| Formula | System | Theory | Remark | Result |
|---|---|---|---|---|
| bare Ru(0001) surface | reaction Ru(tmm)(CO)3 → Ru(tmm)(CO)2* + CO* (Ru(tmm)(CO)3 = tricarbonyl(trimethylenemethane)ruthenium) at a full inhibitor layer of pentanenitrile (bound by BuCN → C5H8N* + ½ H2; 2.5 per nm²), 1.57 nm² cell, gas at 10 Pa | transition-state theory on optB88-vdW//r²SCAN+rVV10 | not checked against measurements; from a constrained structure, not a true saddle; the inhibitors move aside, over an unknown barrier; the top may be a constrained point on the way into the layer; with estimated vibrations | Arrhenius activation energy of the reaction from the adsorbed state at 250 °C 1.31 eV; log10 of the forward rate constant from the adsorbed state (s⁻¹) at 250 °C 0.2; log10(k_rev/s⁻¹) at 250 °C 2.9; base-10 logarithm of the per-site forward rate in s⁻¹ at 250 °C, assuming no reverse reaction -6.1 |
| gaseous TiCl2(OH)2 | name: dichlorodihydroxotitanium | ωB97X-D3(BJ) | - | zero-point energy correction 0.771 eV; ω_min (harmonic) 118 cm^-1; highest normal-mode frequency (harmonic) 3935 cm^-1 |